Simulation summary

With r2SCAN+rVV10, we obtain for P-4m2 InGaAs2(112) [zincblende (110)] on P-4m2 InGaP2(112) [zincblende (110)], fit 2 an ideal work of separation of 1.68 J/m^2, a shortest interatomic distance across the interface of 2.38 angstrom and a potential step due to the interface dipole of -0.10 eV. Calculations on cubic MgAg (111) deposited on rhombohedral Sr2NBr (0001) with r2SCAN+rVV10 yield a shortest interatomic distance across the interface of 2.61 angstrom and an interfacial dipole shift of -0.38 eV. With r2SCAN+rVV10 with HSE06 band edges, we obtain for cubic K2PtCl6 (100) covered by tetragonal Zr3GeO8 (001) a valence band offset (Zr3GeO8 relative to K2PtCl6) of -1.30 eV and a conduction band offset (Zr3GeO8 relative to K2PtCl6) of 1.49 eV. Calculations on a film of ScRu on c-BN (001) with r2SCAN with HSE06 band edges (remark: this method failed its lab check) yield a barrier height ΦBn of 3.01 eV and a barrier height ΦBp of 2.77 eV. Calculations on a crystalline Re3Ir/a-HfO2 gate stack with r2SCAN (remark: a learned potential made the glass; this method failed its lab check) yield an effective workfunction Φ_eff of 4.347 eV. With r2SCAN+rVV10, we obtain for Fm-3m Ir2P(100) on Fm-3m TaC(100) a work of separation W_sep of 4.16 J/m^2, a shortest interatomic distance across the interface of 2.18 angstrom and a CPD of 1.56 eV. Calculations on hexagonal Zr3Al3C5 (0001) deposited on tetragonal ScPO4 (100) with r2SCAN+rVV10 yield a shortest interatomic distance across the interface of 1.85 angstrom and an interfacial dipole shift of -1.05 eV. Calculations on hexagonal MnTe (10-10) deposited on tetragonal AgAlSe2 (110) with r2SCAN+rVV10 yield a work of separation W_sep of 0.36 J/m^2, a shortest interatomic distance across the interface of 2.50 angstrom and an interfacial dipole shift of -0.34 eV. Calculations on the HgxMg1−xSe (x = 0.0625)/ZnxCd1−xSe (x = 0.3125) heterojunction, pseudomorphic on InP(001) with HSE06 + SOC yield a conduction band offset (Zn0.3125Cd0.6875Se relative to Hg0.0625Mg0.9375Se) of -0.861 eV, a valence band offset (Hg0.0625Mg0.9375Se relative to Zn0.3125Cd0.6875Se) of -0.712 eV, a calculated band gap of Hg0.0625Mg0.9375Se of 3.130 eV and a calculated band gap of Zn0.3125Cd0.6875Se of 1.556 eV. With r2SCAN with HSE06 band edges, we obtain for Al3In on amorphous HfSiO4 (remark: a learned potential made the glass; doubtful) a barrier height ΦBp of 4.861 eV. With a dielectric-dependent hybrid + SOC, we obtain for the NaTaO3/KTaxNb1−xO3 (x = 0.75) heterojunction, pseudomorphic on Ba0.5Sr0.5TiO3(001) (remark: this method failed a lab check: barrier for electrons) a conduction band offset (KTa0.75Nb0.25O3 relative to NaTaO3) of -0.651 eV. Calculations on antifluorite Mg2Si (111) deposited on half-Heusler VFeSb (110) with r2SCAN+rVV10 yield a work of separation W_sep of 1.65 J/m^2, a shortest interatomic distance across the interface of 2.44 angstrom and an interfacial dipole shift of -0.95 eV. With r2SCAN, we obtain for a Be3W/a-Al2O3 gate stack (remark: a learned potential made the glass; this method failed a lab check: effective work function on HfO₂) an effective workfunction Φ_eff of 3.850 eV. With r2SCAN, we obtain for a largely disordered HfNi/a-HfO2 gate stack, interfacial oxygen 2 nm⁻² (remark: a learned potential made the glass; this method failed its lab check) an effective workfunction Φ_eff of 3.611 eV. With r2SCAN, we obtain for a film of ScIr on 6H-SiC (000-1) an interfacial energy σ of 1.70 J/m^2. With r2SCAN, we obtain for As in place of Si at the interface of NiSi(100) on Si(111) (1.3×10¹⁴ per cm²) (remark: a nearly equal site gives another shift; the contact is strongly strained; the reference site may not be converged; an idealized interface; this method failed its lab check) an energy of segregation from the silicon interior to the interface of -0.51 eV, an energy of segregation to the interface from within NiSi of -0.64 eV and a partition energy in NiSi relative to Si of 0.12 eV. With HSE06 + SOC, we obtain for In0.5625Al0.4375As/In0.75Al0.25As0.625P0.375 on InP(001) a conduction band offset (In0.75Al0.25As0.625P0.375 relative to In0.5625Al0.4375As) of -0.097 eV, a valence band offset (In0.5625Al0.4375As relative to In0.75Al0.25As0.625P0.375) of 0.038 eV, a calculated band gap of In0.5625Al0.4375As of 1.293 eV and a calculated band gap of In0.75Al0.25As0.625P0.375 of 1.234 eV. With a dielectric-dependent hybrid + SOC, we obtain for the β-Ga2O3/β-Al1.25In0.5Ga0.25O3 heterojunction, pseudomorphic on β-Al1.25In0.5Ga0.25O3(−201) (remark: this method failed a lab check: barrier for holes) a valence band offset (β-Ga2O3 relative to β-Al1.25In0.5Ga0.25O3) of -0.054 eV. With r2SCAN+rVV10, we obtain for P213 FeSi(110) on F-43m CdSe(110) a work of separation W_sep of 1.46 J/m^2, a shortest interatomic distance across the interface of 2.44 angstrom and an interfacial dipole shift of 0.93 eV. Calculations on a film of TiAl3 on AlGaAs2 (001) with r2SCAN yield an interfacial energy σ of 0.92 J/m^2. Calculations on I-4 Cu2ZnGeTe4(100) on R-3m CuAlO2(01-12) with r2SCAN+rVV10 with HSE06 band edges yield a valence band offset (Cu2ZnGeTe4 relative to CuAlO2) of 1.06 eV and a conduction band offset (Cu2ZnGeTe4 relative to CuAlO2) of -2.04 eV. With r2SCAN+rVV10, we obtain for the Pb (111)/ML α-In2Se3 (tetrahedral In down) junction an unrelaxed W_sep of 0.334 J/m^2, a sheet-to-surface distance of 3.381 angstrom, a contact work function of 3.815 eV and a vacuum-level shift ΔE_vac upon sheet adsorption of 1.613 eV. With r2SCAN, we obtain for a film of Ag3In on ZnO (000-1) an interfacial energy σ of 0.84 J/m^2. With a dielectric-dependent hybrid + SOC, we obtain for the BaSnO3/BaHfxTi1−xO3 (x = 0.75) heterojunction, pseudomorphic on BaSnO3(001) a valence band offset (BaSnO3 relative to BaHf0.75Ti0.25O3) of -0.266 eV, a calculated band gap of BaSnO3 of 3.031 eV and a calculated band gap of BaHf0.75Ti0.25O3 of 4.411 eV. With r2SCAN+rVV10, we obtain for X1-La2SiO5 (010) deposited on fcc Rh (111) (remark: an idealized interface; this method failed its lab check) an inverse interface capacitance (electronic response only) of 0.5 m²/F and an EOT adder in the frozen-ion approximation of 0.2 angstrom. Calculations on CsCl-type PrCd (100) deposited on β-In2S3 (001) with r2SCAN+rVV10 yield a shortest interatomic distance across the interface of 2.87 angstrom and an interfacial dipole shift of -1.54 eV. Calculations on GaSb/In0.375Ga0.625As0.375Sb0.625 on GaSb(001) with HSE06 + SOC yield a conduction band offset (In0.375Ga0.625As0.375Sb0.625 relative to GaSb) of -0.447 eV, a valence band offset (GaSb relative to In0.375Ga0.625As0.375Sb0.625) of 0.142 eV, a calculated band gap of GaSb of 0.589 eV and a calculated band gap of In0.375Ga0.625As0.375Sb0.625 of 0.284 eV. With r2SCAN, we obtain for the amorphous SiO2/largely crystalline HfO2 stack with an Sr–Ta oxide layer, 50% Sr and 50% Ta (remark: a learned potential made the glass) a ΔVT of -0.627 V, an increase in total thickness (Δd) of 2.927 angstrom and a formation energy E_f per cation (crystalline oxide reference) of -0.667 eV. Calculations on Au3Cu on AlGaAs2(001) with r2SCAN yield an interfacial energy σ of 0.53 J/m^2. With r2SCAN+rVV10 with HSE06 band edges, we obtain for ZrNBr on MoSe2 a conduction band offset (ZrNBr relative to MoSe2) of -0.611 eV. Calculations on δ-Ni2Si (001) deposited on SiO2 (001) [P41212] with r2SCAN+rVV10 yield a shortest interatomic distance across the interface of 1.65 angstrom. With r2SCAN+rVV10 with HSE06 band edges, we obtain for hexagonal SrCuAs (10-10) covered by tetragonal Sr2TiO4 (001) a valence band offset (Sr2TiO4 relative to SrCuAs) of -2.91 eV and a conduction band offset (Sr2TiO4 relative to SrCuAs) of 0.10 eV.